Simulation summary

Calculations on W₂Cr₂CN₃ in P6̄m2 with DFT (r2SCAN) yield a DOS within ~0.4 eV of EF of 0.554 states/eV per atom.

Calculations on a neutral Ag-on-Sn antisite (site 1 of 2) in RuAgSn4 in Fmmm (24-atom cell) with revTPSS yield a DOS within ~0.4 eV of EF of 0.450 states/eV per atom.

With r2SCAN+D3(BJ)-ATM, we obtain for the P(C) defect in scandium carbide (Sc₅C) in R3̄m (1 in 4) a DOS within ~0.4 eV of EF of 1.251 states/eV per atom.

With DFT (PBEsol), we obtain for intermetallic ZrAuCu₄ in F4̄3m a DOS within ~0.4 eV of EF of 0.449 states/eV per atom.

With vdW-DF3-opt1, we obtain for the In(Ge) defect (next to 4 Cu and 4 V) in zirconium vanadium copper germanide (ZrVCu₂Ge₄) in P4mm (1 in 16) a DOS within ~0.4 eV of EF of 0.380 states/eV per atom.

With DFT (PBEsol), we obtain for the Sn(Ti) defect (7-fold site) in titanium boride (Ti₃B₄) in C2/m (1 in 15) a DOS within ~0.4 eV of EF of 0.343 states/eV per atom.

Calculations on the P(B) defect in lanthanum osmium boride (LaOs₂B₂) in Fddd (1 in 12) with hybrid DFT (HSE06) yield a DOS within ~0.4 eV of EF of 0.243 states/eV per atom.

With DFT (r2SCAN), we obtain for the Cd(Mg) defect in MgRh₆SiAs₃ in P6̄m2 (25% Cd) a DOS within ~0.4 eV of EF of 0.436 states/eV per atom.

With hybrid DFT (HSE06), we obtain for Nb3Se in Pm-3n a DOS within ~0.4 eV of EF of 0.399 states/eV per atom.

Calculations on tantalum tungsten silicide (TaWSi₄) in C2/m with r2SCAN+SOC yield a DOS within ~0.4 eV of EF of 0.231 states/eV per atom.

Calculations on intermetallic Au₂CuSn in R3m with DFT (PBEsol) yield a DOS within ~0.4 eV of EF of 0.338 states/eV per atom.

With hybrid DFT (HSE06), we obtain for the neutral V(Co) defect in yttrium rhodium cobalt carbide (Y₂RhCoC) in P4/mmm (30-atom cell) a DOS within ~0.4 eV of EF of 0.381 states/eV per atom.